Calculated properties

At the GFN1-xTB (tight binding) level, tetragonal InGa5Sc2N8 (P-42m) ([001] axis strained uniaxially by -1%) shows an E_strained − E_unstrained of 0.330 meV/atom and a uniaxial stress σ (positive in tension) of -0.884 GPa.
According to r²SCAN, orthorhombic TiWO5 (Pmn2_1) (+6.75% shear, axes [010] and [001]) has an E_strained − E_unstrained of 11.21 meV/atom and a shear stress of 4.005 GPa.